Simulation summary

The etch step (*O)3Si(CH3) + O(g) → (*O)3Si(CH2•) + OH(g) (O• taking H) on hydroxylated (101) surface of α-cristobalite SiO2 with 4.9 single silanol groups nm⁻² (1.63 nm^2 surface supercell) was studied in transition-state theory on RPBE//r²SCAN+rVV10 (remark: r2SCAN+rVV10 missed its lab check on barriers; semilocal DFT tends to lower or remove radicals' barriers), where its log10 of the rate in s⁻¹ at which a free site reacts over the barrier with the gas at 1 Torr, 250 °C equals 5.0 and its log10 of the rate in s⁻¹ at which a free site reacts over the barrier with the gas at 1 Torr, 600 °C equals 4.7.
Within transition-state theory on HSE06-D3(BJ)//r²SCAN+rVV10 with a ωB97M-V cluster correction, the etch step (*Ge)(*Si)SiF2 + HF(g) → (*Ge)SiF3 + *SiH (HF breaking the Si-Si back bond; once the site has reacted with 1 F2; Ge in place of one of the site's Si neighbours) on Si(100)-(2×1), with one F on each dimer atom (1.18 nm² cell) (remark: r2SCAN+rVV10 missed its lab check on barriers) is found to have a log base 10 of the number of barrier crossings per second per open site from the gas at 25 °C and 1 Torr of -18.4, a log base 10 of the number of barrier crossings per second per open site from the gas at 250 °C and 1 Torr of -9.3, a log base 10 of the number of barrier crossings per second per open site from the gas at 600 °C and 1 Torr of -4.4, a base-10 logarithm of the first-order rate constant in s⁻¹ for reaction of the adsorbed reactant at 25 °C of -13.0, a base-10 logarithm of the first-order rate constant in s⁻¹ for reaction of the adsorbed reactant at 250 °C of -2.1 and a base-10 logarithm of the first-order rate constant in s⁻¹ for reaction of the adsorbed reactant at 600 °C of 3.7.